First-principles data

crystal; symmetry; functional; remark; heat of formation [eV/atom]
SnHfO4; Pmn21, no. 31; RPA@r²SCAN; doubtful: it includes the strain energy of another functional's geometry; -2.64
Ge2AlTaO6; R-3m, no. 166; PBEsol; -; -2.10